Simulation summary

(100)-oriented tetragonal In5P3Bi2 surface (No. 119), 6.6 Å film | DFT-PBEsol | mean nearest-neighbour distance 2.623 Å | geometric slab thickness excluding atomic radii 5.354 Å | shortest interatomic distance d_min 2.533 Å
(010)-oriented orthorhombic In2GaAsSb2 surface (No. 44), 6.6 Å film | DFT-r2SCAN | mean nearest-neighbour distance 2.672 Å | geometric slab thickness excluding atomic radii 4.848 Å | shortest interatomic distance d_min 2.632 Å
(110)-oriented L10 AuCu surface, 12.3 Å film | DFT-PBE | mean nearest-neighbour distance 2.687 Å | geometric slab thickness excluding atomic radii 10.24 Å | shortest interatomic distance d_min 2.660 Å
orthorhombic ordered SnS0.5Se0.5 (No. 38), isolated sheet, 3 layers | r2SCAN+rVV10 | mean nearest-neighbour distance 2.629 Å | thickness between the outermost atoms 14.55 Å | average spacing between adjacent layers 5.835 Å
(11-20)-oriented rhombohedral Ga2SbBi surface (No. 160), 6.7 Å film | DFT-PBE | mean nearest-neighbour distance 2.716 Å | geometric slab thickness excluding atomic radii 5.095 Å | shortest interatomic distance d_min 2.684 Å
PbBi, (010) thin film, about 13 Å thick (on the ordered crystal's own axes), with In for the outermost Pb | DFT-PBEsol | mean nearest-neighbour distance 3.256 Å | thickness between the outermost atoms 11.73 Å | nearest-neighbour distance from a substitution site to the rest of the slab 3.236 Å
(11-20)-oriented rhombohedral AlBAs2 surface (No. 160), 9.2 Å film | DFT-PBEsol | mean nearest-neighbour distance 2.150 Å | geometric slab thickness excluding atomic radii 8.310 Å | shortest interatomic distance d_min 2.047 Å
(010)-oriented monoclinic ordered PtGe0.5Si0.5 surface (No. 11), 3.7 Å film | DFT-PBE | mean nearest-neighbour distance 2.457 Å | geometric slab thickness excluding atomic radii 3.016 Å | shortest interatomic distance d_min 2.420 Å
gamma-indium monoselenide, isolated sheet, 2 layers | r2SCAN+D3(BJ) | mean nearest-neighbour distance 2.645 Å | thickness between the outermost atoms 13.79 Å | average spacing between adjacent layers 8.463 Å
(010)-oriented orthorhombic ordered W0.5Mo0.5 surface (No. 65), 6.7 Å film | DFT-PBE | mean nearest-neighbour distance 2.689 Å | geometric slab thickness excluding atomic radii 4.348 Å | shortest interatomic distance d_min 2.686 Å
AgCu2Sn (Pmn21), (100) surface, 6.7 Å film | DFT-PBEsol | mean nearest-neighbour distance 2.679 Å | geometric slab thickness excluding atomic radii 4.877 Å | shortest interatomic distance d_min 2.632 Å
SnGe4STe4 (R3m), (11-20) surface, 4.2 Å film | DFT-PBEsol | mean nearest-neighbour distance 2.667 Å | geometric slab thickness excluding atomic radii 2.353 Å | shortest interatomic distance d_min 2.391 Å
SnCdTe2 (R-3m), (11-20) surface, 6.7 Å film | DFT-PBE | mean nearest-neighbour distance 2.926 Å | geometric slab thickness excluding atomic radii 4.489 Å | shortest interatomic distance d_min 2.855 Å
(100)-oriented bct tin surface (No. 139), 9.9 Å film | DFT-PBEsol | mean nearest-neighbour distance 3.184 Å | geometric slab thickness excluding atomic radii 7.676 Å | shortest interatomic distance d_min 3.156 Å
(001)-oriented Zintl phase sodium thallide surface, 7.5 Å film | DFT-PBEsol | mean nearest-neighbour distance 3.264 Å | geometric slab thickness excluding atomic radii 6.369 Å | shortest interatomic distance d_min 3.199 Å
(11-20)-oriented trigonal InAl2Sb3 surface (No. 156), 6.7 Å film | DFT-PBE | mean nearest-neighbour distance 2.718 Å | geometric slab thickness excluding atomic radii 5.299 Å | shortest interatomic distance d_min 2.675 Å
trigonal Ge2Sb2Se5 (No. 164), isolated sheet, 1 layer | r2SCAN+rVV10 | mean nearest-neighbour distance 2.788 Å | thickness between the outermost atoms 13.34 Å | a 3.990 Å
Cu (Fm-3m), (001) surface, 19.6 Å film | DFT-r2SCAN | mean nearest-neighbour distance 2.513 Å | geometric slab thickness excluding atomic radii 17.75 Å | shortest interatomic distance d_min 2.489 Å
(001)-oriented cubic ReSTe surface (No. 216), 10.0 Å film | DFT-PBEsol | mean nearest-neighbour distance 2.450 Å | geometric slab thickness excluding atomic radii 8.095 Å | shortest interatomic distance d_min 2.269 Å
(100)-oriented tetragonal CaZnBiF surface (No. 129), 4.2 Å film | DFT-r2SCAN | mean nearest-neighbour distance 2.416 Å | geometric slab thickness excluding atomic radii 3.630 Å | shortest interatomic distance d_min 2.224 Å
(11-20)-oriented hexagonal Cr2CO surface (No. 187), 6.8 Å film | DFT-PBE (remark: doubtful) | mean nearest-neighbour distance 1.959 Å | geometric slab thickness excluding atomic radii 5.426 Å | shortest interatomic distance d_min 1.916 Å
RuNiAl2, (110) thin film, about 10 Å thick, with Ti for the outermost Al | DFT-PBEsol | mean nearest-neighbour distance 2.486 Å | thickness between the outermost atoms 8.443 Å | nearest-neighbour distance from a substitution site to the rest of the slab 2.513 Å
In2GaAs3 (P3m1), (11-20) surface, 8.4 Å film | DFT-PBEsol | mean nearest-neighbour distance 2.534 Å | geometric slab thickness excluding atomic radii 7.078 Å | shortest interatomic distance d_min 2.444 Å
(11-20)-oriented rhombohedral ordered Ge2.5Si1.5C surface (No. 160), 7.2 Å film | DFT-PBEsol | mean nearest-neighbour distance 2.117 Å | geometric slab thickness excluding atomic radii 6.788 Å | shortest interatomic distance d_min 1.840 Å
(001)-oriented tetragonal ordered Ge0.5Si0.5O2 surface (No. 113), 11.1 Å film | DFT-PBEsol | mean nearest-neighbour distance 1.805 Å | geometric slab thickness excluding atomic radii 9.988 Å | shortest interatomic distance d_min 1.751 Å
EuO (europium(II) oxide), (110) thin film, about 9 Å thick, with Ce for the outermost Eu | DFT-PBEsol | mean nearest-neighbour distance 2.396 Å | thickness between the outermost atoms 6.977 Å | nearest-neighbour distance from a substitution site to the rest of the slab 2.404 Å
monoclinic ordered NiCl1.5Br0.5 (No. 12), isolated sheet, 2 layers | rev-vdW-DF2 | mean nearest-neighbour distance 2.408 Å | thickness between the outermost atoms 8.919 Å | average spacing between adjacent layers 5.893 Å
(010)-oriented orthorhombic YSc2In2N5 surface (No. 71), 4.7 Å film | DFT-PBEsol | mean nearest-neighbour distance 2.229 Å | geometric slab thickness excluding atomic radii 2.651 Å | shortest interatomic distance d_min 2.130 Å
Ge3H, isolated sheet, with Br for the outermost H | DFT-PBEsol | mean nearest-neighbour distance 2.383 Å | thickness between the outermost atoms 11.93 Å | nearest-neighbour distance from a substitution site to the rest of the slab 2.313 Å
Cu2ZrP2 (P-3m1), (0001) surface, 12.2 Å film | DFT-PBEsol | mean nearest-neighbour distance 2.318 Å | geometric slab thickness excluding atomic radii 9.787 Å | shortest interatomic distance d_min 2.191 Å
(001)-oriented tetragonal Zr2Ag surface (No. 139), 11.9 Å film | DFT-PBEsol | mean nearest-neighbour distance 2.961 Å | geometric slab thickness excluding atomic radii 9.680 Å | shortest interatomic distance d_min 2.954 Å
(111)-oriented cubic GdPd3 surface (No. 221), 7.1 Å film | DFT-PBEsol | mean nearest-neighbour distance 2.828 Å | geometric slab thickness excluding atomic radii 4.826 Å | shortest interatomic distance d_min 2.815 Å